Computed values

formula  case  method  Se–Ga nearest-neighbour bond length for charge 0 [Å]  distance of the Se atom from the lattice site, charge 0 [Å]
corundum-type Ga<sub>2</sub>O<sub>3</sub>  oxygen-site selenium  DD-RSH-CAM  2.23  0.12